[r2SCAN] TiS2, sheet: mean in-plane Young's modulus of the sheet = 85.52 N/m
[rSCAN] NbRu2Al (P4/mmm, no. 123): density of states within about 0.2 eV of the Fermi level = 0.306 states/eV per atom, mean Fermi velocity = 4.487 10⁵ m/s
[r2SCAN] Hf2Si2CGe3 (Cmm2): density of states within about 0.2 eV of the Fermi level = 0.334 states/eV per atom
[MACE-MPA-0 (machine-learned potential)] UAsTe (P4/nmm, no. 129) (remark: without LO-TO splitting): highest zone-center phonon frequency = 161 cm-1
[r2SCAN] Ag4Au4Al (Cm, no. 8), +2% biaxial strain in the (001) plane, other dimensions held: mean distance to the nearest neighbour = 2.818 Å, shortest distance from Ag to its first shell of neighbours = 2.811 Å, longest distance from Ag to its first shell of neighbours = 3.047 Å
[PBEsol] Ru2Co3Ni (Pm, no. 6), at 3 GPa: density of states within about 0.4 eV of the Fermi level = 1.279 states/eV per atom, spin polarisation near the Fermi level = -10.65 %, largest spin moment on one atom = 1.596 μB
[MACE-MPA-0 (machine-learned potential)] Nb2GeO6 (C2/c): bulk modulus = 93 GPa
[r2SCAN] In5N2Sb3 (Imm2, no. 44): longest distance from In to its first shell of neighbours = 3.418 Å
[r²SCAN+D3(BJ)] SnPt2SSe5 (P3m1), +3% biaxial strain in the (0001) plane, other dimensions held: mean distance to the nearest neighbour = 2.582 Å, shortest distance from Sn to its first shell of neighbours = 2.634 Å, longest distance from Sn to its first shell of neighbours = 2.718 Å
[BEEF-vdW] Fe5Cd (Cmmm, no. 65), on the lattice of Fe5Zn: density of states within about 0.2 eV of the Fermi level = 0.767 states/eV per atom, spin polarisation near the Fermi level = -13.41 %, largest spin moment on one atom = 2.326 μB
[HSE06] BaAuZn2Pb (I4mm): lowest optical phonon at the zone centre (negative if imaginary) = 37.09 cm⁻¹
[HSE06] Ti3CrC4 (Cmmm, no. 65) (remark: doubtful: it includes the strain energy of another functional's geometry): formation energy = -0.66 eV/atom
[PBEsol] In2GaAs3 (C2/m, no. 12): shortest distance from In to its first shell of neighbours = 2.760 Å, longest distance from In to its first shell of neighbours = 3.277 Å
[HSE06] Mg6TiSe8 (Fm-3m, no. 225): volume = 21.3 Å³/atom
[MACE-MPA-0 (machine-learned potential)] MnFe3Ga4 (P4/mmm, no. 123): lowest optical phonon at the zone centre (negative if imaginary) = 85.97 cm⁻¹
[r2SCAN] ThTeF2 (Pmmn, no. 59): formation energy = -3.31 eV/atom
[r²SCAN+D3(BJ)] C3I3N3 (R-3c, no. 167), at 4.5 GPa: volume = 18.1 Å³/atom
[PET-OMAD-S (machine-learned potential)] Sc3Ga2Al2N7 (R3m, no. 160): formation energy = -1.29 eV/atom
[PET-OMat-S (machine-learned potential)] MoMnAs (P4/nmm, no. 129), -3% uniaxial strain along [100]: volume = 15.5 Å³/atom
[mBJ] AgZnGaS3 (Cm, no. 8), +2% biaxial strain in the (001) plane (remark: doubtful): hole mass (harmonic mean over directions) = 1.633 m_e
[PET-OMAD-S (machine-learned potential)] Rb2InH5 (P4/mmm, no. 123): elastic constant C44 = 12.31 GPa, Poisson's ratio (Hill average) = 0.213, longitudinal speed of sound in a polycrystal = 3.065 km/s, transverse speed of sound in a polycrystal = 1.852 km/s, elastic Debye temperature = 228.7 K
[rVV10] n-butane (C4H10), -2.4% biaxial strain in the (001) plane (remark: doubtful: two programs disagree under rVV10): mean electron effective mass = 1.99 m_e
[HSE06@PBE] Ga2Al4P5As (Cm, no. 8), +1% biaxial strain in the (001) plane: calculated band gap = 2.12 eV
[r²SCANh] NaTaF6 (P4_2/mcm, no. 132): calculated smallest direct gap = 7.976 eV